Computed values

[RPBE + transition-state theory with r²SCAN vibrations] the Ir adatom on fcc Ir(100), ideal cut (remark: the same calculation in r2SCAN missed its lab check): log₁₀(Dd / cm² s⁻¹) at 300 °C = -7.4, log10 of the surface diffusivity δD_s in cm³/s at 100 °C = -25.6, log10 of the surface diffusivity δD_s in cm³/s at 300 °C = -20.0, log10 of the surface diffusivity δD_s in cm³/s at 400 °C = -18.5
[PBEsol + transition-state theory with r²SCAN vibrations] Pt2Si [I4/mmm], Pt-Si divacancy (remark: the same calculation in r2SCAN missed its lab check on diffusion in compounds; a lower path may exist): log10(D_defect,c / cm² s⁻¹) at 300 °C = -12.6
[r²SCAN + transition-state theory with r²SCAN vibrations] Al3 Hf1 [I4/mmm, No. 139], Al–Hf vacancy pair, D022 structure (remark: this method missed its lab check on diffusion in compounds; a lower path may exist): log10(D_defect,c / cm² s⁻¹) at 300 °C = -22.1
[r²SCAN + transition-state theory with r²SCAN vibrations] rhodium monosilicide [Pnma, No. 62], missing silicon atom (VSi) (remark: this method missed its lab check on diffusion in compounds): log10(D_defect,c / cm² s⁻¹) at 300 °C = -16.0
[RPBE + transition-state theory with r²SCAN vibrations] titanium disilicide [Cmcm, No. 63], missing silicon atom (VSi) (remark: the same calculation in r2SCAN missed its lab check on diffusion in compounds): log10(D_defect,c / cm² s⁻¹) at 300 °C = -5.2
[RPBE + transition-state theory with r²SCAN vibrations] RhAl [Pm-3m], Rh vacancy (remark: the same calculation in r2SCAN missed its lab check on diffusion in compounds): log10(D_defect / cm² s⁻¹) at 300 °C = -27.9
[RPBE + transition-state theory with r²SCAN vibrations] Al3 Os2 [I4/mmm, No. 139], osmium interstitial (Os_i) (remark: the same calculation in r2SCAN missed its lab check on diffusion in compounds; its lowest form is Os on Al's site plus Al interstitial; a lower path may exist; uses lower magnetic states in which it wasn't relaxed): log10(D_defect,c / cm² s⁻¹) at 300 °C = -9.6
[PBEsol + transition-state theory with r²SCAN vibrations] Al adatom on Al/Ni-terminated D513 Ni2Al3(01-11), ideal cut, lowest-energy termination (remark: the same calculation in r2SCAN missed its lab check on pure metals' adatoms; this ideal face wouldn't be stable in equilibrium): log10 of the defect diffusion coefficient in cm²/s at 300 °C perpendicular to [100] = -7.2, log10 [δ_sD_s (cm³/s)] across [100], 100 °C, stoichiometric compound = -21.8, log10 [δ_sD_s (cm³/s)] across [100], 300 °C, stoichiometric compound = -17.5, log10 [δ_sD_s (cm³/s)] across [100], 400 °C, stoichiometric compound = -16.3
[r²SCAN + transition-state theory with r²SCAN vibrations] Al8Mo3 [C2/m], interstitial Mo, cell with β = 101° (remark: this method missed its lab check on diffusion in compounds; its lowest form is Mo on Al's site plus Al interstitial; a lower path may exist): lg D of the migrating defect in the [010] direction (b axis), D in cm² s⁻¹, 300 °C = -10.4
[r²SCAN + transition-state theory with r²SCAN vibrations] Si adatom on Fe2P-structured Pd2Si(11-21) with mixed Pd–Si termination, top atoms shifted to the lowest form found in the cut's own cell (remark: this method missed its lab check on pure metals' adatoms; the vibrations may not be converged with the k-points; the crystal distorts easily, so it may depend on the cell; may be far off, as the crystal is nearly unstable; the path runs obliquely to this direction): log10 of the defect diffusion coefficient along [11-2] in cm²/s at 300 °C = -7.7, log10 surface mass diffusivity δD [cm³/s], stoichiometric crystal, [11-2] direction, 100 °C = -29.7, log10 surface mass diffusivity δD [cm³/s], stoichiometric crystal, [11-2] direction, 300 °C = -23.0, log10 surface mass diffusivity δD [cm³/s], stoichiometric crystal, [11-2] direction, 400 °C = -21.2
[PBEsol + transition-state theory with r²SCAN vibrations] Mo5Si3 [I4/mcm], Mo vacancy (remark: the same calculation in r2SCAN missed its lab check on diffusion in compounds): log10(D_defect,c / cm² s⁻¹) at 300 °C = -19.0
[PBEsol + transition-state theory with r²SCAN vibrations] Ru2 Si1 [Pnma, No. 62], missing silicon atom (VSi) (remark: the same calculation in r2SCAN missed its lab check on diffusion in compounds; its lowest form is Ru vacancy plus Ru on Si's site): log10(D_defect,a / cm² s⁻¹) at 300 °C = -24.7
[r²SCAN + transition-state theory with r²SCAN vibrations] titanium trialuminide [I4/mmm, No. 139], complex of one Ti atom on an Al site and one Al vacancy, D022 structure (remark: this method missed its lab check on diffusion in compounds; its lowest form is Ti vacancy plus 2 × Ti on Al's site; uses lower magnetic states in which it wasn't relaxed): log10(D_defect,c / cm² s⁻¹) at 300 °C = -19.1
[PBEsol + transition-state theory with r²SCAN vibrations] Al3 Ir1 [P6_3/mmc, No. 194], missing aluminum atom (VAl) (remark: the same calculation in r2SCAN missed its lab check on diffusion in compounds; the crystal distorts easily, so it may depend on the cell): log10(D_defect,c / cm² s⁻¹) at 300 °C = -8.9
[r²SCAN + transition-state theory with r²SCAN vibrations] ZrSi [Cmcm], Si vacancy (remark: this method missed its lab check on diffusion in compounds): log10(D_defect,c / cm² s⁻¹) at 300 °C = -9.7
[PBEsol + transition-state theory with r²SCAN vibrations] Ca monovacancy on C15 Al2Ca(311) with Ca termination, ideal cut, lowest-energy termination (remark: the same calculation in r2SCAN missed its lab check on pure metals' adatoms; its lowest form is Al vacancy plus Al on Ca's site; a lower path may exist; this ideal face wouldn't be stable in equilibrium): log10 of the defect diffusion coefficient along [0-11] in cm²/s at 300 °C = -13.3, log10 surface mass diffusivity δD [cm³/s], stoichiometric crystal, [0-11] direction, 100 °C = -40.2, log10 surface mass diffusivity δD [cm³/s], stoichiometric crystal, [0-11] direction, 300 °C = -29.9, log10 surface mass diffusivity δD [cm³/s], stoichiometric crystal, [0-11] direction, 400 °C = -27.1
[r²SCAN + transition-state theory with r²SCAN vibrations] Ta adatom on Al/Ta-terminated D022 Al3Ta(112), ideal cut (remark: this method missed its lab check on pure metals' adatoms; its lowest form is Ta on Al's site plus Al adatom; a lower path may exist; uses lower magnetic states in which it wasn't relaxed): log10 of the defect diffusion coefficient along [11-1] in cm²/s at 300 °C = -21.0, log10 surface mass diffusivity δD [cm³/s], stoichiometric crystal, [11-1] direction, 100 °C = -62.6, log10 surface mass diffusivity δD [cm³/s], stoichiometric crystal, [11-1] direction, 300 °C = -43.8, log10 surface mass diffusivity δD [cm³/s], stoichiometric crystal, [11-1] direction, 400 °C = -38.7
[r²SCAN + transition-state theory with r²SCAN vibrations] HfSi2 [Cmcm], Si vacancy (remark: this method missed its lab check on diffusion in compounds): lg D of the migrating defect in the [010] direction (b axis), D in cm² s⁻¹, 300 °C = -16.5
[PBEsol + transition-state theory with r²SCAN vibrations] Si adatom on the CuAl2-type Ta2Si(211) surface with Si termination, ideal cut (remark: the same calculation in r2SCAN missed its lab check on pure metals' adatoms; another, rearranged cut of this plane is lower; this ideal face wouldn't be stable in equilibrium): log10 of the defect diffusion coefficient in cm²/s at 300 °C perpendicular to [-111] = -17.5
[RPBE + transition-state theory with r²SCAN vibrations] silicon vacancy on the silicon-terminated (112) face of LaSi2 in the ThSi2 structure, ideal cut, lowest-energy termination (remark: the same calculation in r2SCAN missed its lab check on pure metals' adatoms; this ideal face wouldn't be stable in equilibrium): log10 of the defect diffusion coefficient in cm²/s at 300 °C perpendicular to [-110] = -11.0, log10 [δ_sD_s (cm³/s)] across [-110], 100 °C, stoichiometric compound = -35.9, log10 [δ_sD_s (cm³/s)] across [-110], 300 °C, stoichiometric compound = -26.5, log10 [δ_sD_s (cm³/s)] across [-110], 400 °C, stoichiometric compound = -23.9
[RPBE + transition-state theory with r²SCAN vibrations] the Cu adatom on fcc Cu(311), ideal cut (remark: the same calculation in r2SCAN missed its lab check): log10 of the defect diffusion coefficient along [0-11] in cm²/s at 300 °C = -4.8, log10 surface mass diffusivity δD [cm³/s], [0-11] direction, 100 °C = -16.4, log10 surface mass diffusivity δD [cm³/s], [0-11] direction, 300 °C = -14.3, log10 surface mass diffusivity δD [cm³/s], [0-11] direction, 400 °C = -13.7
[r²SCAN + transition-state theory with r²SCAN vibrations] Si adatom on CuAl2-structured Hf2Si(101) with mixed Hf–Si termination, ideal cut, lowest-energy termination (remark: this method missed its lab check on pure metals' adatoms; may include the magnetism of the slab's underside; this ideal face wouldn't be stable in equilibrium): log10 of the defect diffusion coefficient in cm²/s at 300 °C perpendicular to [-1-11] = -25.4
[r²SCAN + transition-state theory with r²SCAN vibrations] silicon vacancy at the lutetium-terminated (010) face of LuSi in the CrB structure, ideal cut, lowest-energy termination (remark: this method missed its lab check on pure metals' adatoms; uses lower magnetic states in which it wasn't relaxed; this ideal face wouldn't be stable in equilibrium): log10 of the defect diffusion coefficient in cm²/s at 300 °C perpendicular to [001] = -27.2, log10 [δ_sD_s (cm³/s)] across [001], 100 °C, stoichiometric compound = -69.6, log10 [δ_sD_s (cm³/s)] across [001], 300 °C, stoichiometric compound = -48.1, log10 [δ_sD_s (cm³/s)] across [001], 400 °C, stoichiometric compound = -42.1
[PBEsol + transition-state theory with r²SCAN vibrations] Al3 Pd2 [P-3m1, No. 164], palladium interstitial (Pd_i) (remark: the same calculation in r2SCAN missed its lab check on diffusion in compounds; a lower path may exist): log10(D_defect,c / cm² s⁻¹) at 300 °C = -40.2